First-principles data

Calculations on Mo(CH2CHCHCH2)3* dissociation to Mo(CH2CHCHCH2)2(CH2CHCCH2)* + H* on NH/Mo(110) with 9.1 NH species/nm² (1.75 nm² of surface per periodic cell) with RPBE//rev-vdW-DF2 (remark: the layer has a lower arrangement that the search missed; it binds differently on the clean surface) yield a ΔETS relative to the clean surface (gas-phase reference for both) of 3.89 eV.